Simulation summary

Crystal & Space group & System & Theory & Remark & Result \\
\hline
trigonal LaMnSbO6 (11-20) surface & P312 & thickness t = 5.1 Å & HISS & - & ionization energy 8.5 eV \\
orthorhombic MnFe3Zn2Al2 & Fmmm & - & PBEsol & - & volume 12 Å³/atom \\
hexagonal MgB2 & - & Lu_Mg defect, 1/24 substitution & r2SCAN+D4 & - & density of states within about 0.4 eV of the Fermi level 0.206 states/eV per atom \\
tetragonal SrNbO3 & I4/mcm & V_O⁰ defect (6-fold site), supercell of 40 atoms & TM & - & density of states within about 0.4 eV of the Fermi level 0.306 states/eV per atom \\
rhombohedral YMo3WCu3O12 & R-3 & - & r2SCAN & - & volume 11 Å³/atom \\
monoclinic CoNi4O8 & C2/m & Pt_Ni defect (site 3 of 3), 1/8 substitution & r2SCAN & doubtful: two programs disagree under PBEsol & density of states within about 0.4 eV of the Fermi level 0.319 states/eV per atom; spin polarisation near the Fermi level 54.36 %; net spin moment of the cell 6.001 μB; largest spin moment on one atom 1.491 μB \\
tetragonal Ca2Rh3CuSb4 & P-4m2 & H_i⁰ defect, supercell of 30 atoms & r2SCAN & - & largest shift of a host atom 0.335 Å \\
trigonal RbKNaSb & P-3m1 & As_Sb defect, 1/8 substitution & r2SCAN+D4+SOC & - & substitution energy 0.4 eV \\
cubic Cr2Rh & Fd-3m & Co_Rh defect, 1/8 substitution & revTPSS & - & density of states within about 0.4 eV of the Fermi level 0.873 states/eV per atom \\
orthorhombic BaMgAuGa2 & Imm2 & - & MS2 & doubtful: it includes the strain energy of another functional's geometry & formation energy -0.5 eV/atom \\
monoclinic MgSb2F8 & C2/m & isolated sheet, 1L nanosheet & r2SCAN+D3(BJ) & - & formation energy -2.8 eV/atom \\
orthorhombic CoGa2Al6 & Immm & - & PBEsol & - & volume 17 Å³/atom \\
trigonal AuAg2In (10-10) surface & P-3m1 & thickness t = 13.1 Å & HSEsol & - & work function 4.3 eV \\
orthorhombic Zr5Al2Sn & Fmmm & Ti_Zr defect (14-fold site), 1/20 substitution & PBEsol & - & substitution energy 0.2 eV \\
SrHfCu4Al2 & P-6m2 & neutral Sr vacancy, 32-atom cell, from the pure elements & SevenNet-l3i5 (machine-learned potential) & - & formation energy 2.7 eV \\
orthorhombic FeCoB & Ima2 & - & MACE-MPA-0 (machine-learned potential) & - & formation energy -0.3 eV/atom \\